Simulation summary

With r2SCAN+rVV10, we obtain for C8H18Cl2Cu2S2 (space group P21/c) a 3p-projected electron count per Cl site in the occupied bands of 5.7 and a Cl 3p-band center vs. VBM (occupied states) of -3.16 eV.

With r2SCAN+U, we obtain for vanadomalayaite (CaVSiO5) a 3d-projected electron count per V site in the occupied bands of 2.9, a V 3d-band center vs. VBM (occupied states) of -3.59 eV, a 3p-projected electron count per Si site in the occupied bands of 0.9, a Si 3p-band center vs. VBM (occupied states) of -5.21 eV, a 2p-projected electron count per O site in the occupied bands of 5.1 and an O 2p-band center vs. VBM (occupied states) of -3.66 eV.

With r²SCAN, we obtain for NpCoC2 (space group Amm2) a 6d-projected electron count per Np site in the occupied bands of 2.2, an occupied Np 6d band centre relative to EF of -3.99 eV, a 5f-projected electron count per Np site in the occupied bands of 4.1, an occupied Np 5f band centre relative to EF of -0.77 eV, a 3d-projected electron count per Co site in the occupied bands of 7.7 and an occupied Co 3d band centre relative to EF of -1.97 eV.

With r²SCAN, we obtain for TcTeS (space group F-43m) a 4d-projected electron count per Tc site in the occupied bands of 5.9, an occupied Tc 4d band centre relative to EF of -3.80 eV, a 5s-projected electron count per Te site in the occupied bands of 1.9, an occupied Te 5s band centre relative to EF of -11.93 eV, a 5p-projected electron count per Te site in the occupied bands of 4.1 and an occupied Te 5p band centre relative to EF of -3.52 eV.